{"formula": "orthorhombic Ag₂RbAsS₄", "sg": "I222", "xc": "r2SCAN+rVV10", "electron m* (∥ a) [m_e]": 0.49, "electron effective mass along b [m_e]": 0.55, "electron effective mass along c [m_e]": 0.59}
{"formula": "CsRbGeOS2", "sg": "C2/m", "xc": "r2SCAN+rVV10", "electron effective mass along a direction 3° from [101̄] [m_e]": 0.34, "electron effective mass at 23° from the normal to the ab plane [m_e]": 0.43, "electron effective mass along b [m_e]": 0.65}
{"formula": "monoclinic Cu₂V₂O₇ (copper pyrovanadate)", "sg": "C2/m", "xc": "r2SCAN meta-GGA", "electron effective mass at 12° from the normal to the ab plane [m_e]": 2.2, "electron effective mass along b [m_e]": 2.9, "effective mass mn* for electrons 12° away from the a axis [m_e]": 4.2}
{"formula": "trigonal Mg₅BaAs₄", "sg": "P3̄m1", "xc": "r2SCAN meta-GGA", "effective mass of conduction electrons within the a–b plane [m_e]": 0.34, "electron effective mass along c [m_e]": 2.6}
{"formula": "orthorhombic WOTe₇Cl₅", "sg": "Pcca", "xc": "r2SCAN+rVV10", "electron effective mass along c [m_e]": 0.63}
{"formula": "CsMnBr2Cl", "sg": "P4/mmm", "xc": "r2SCAN+U+rVV10", "effective mass of conduction electrons within the a–b plane [m_e]": 0.30, "electron effective mass along c [m_e]": 0.38}
{"formula": "BaF3", "sg": "Pmmn", "xc": "r2SCAN meta-GGA", "electron effective mass along b [m_e]": 4.5}
{"formula": "Hg2SiTe4", "sg": "I-4", "xc": "r2SCAN+rVV10", "effective mass of conduction electrons within the a–b plane [m_e]": 0.13, "electron effective mass along c [m_e]": 0.19}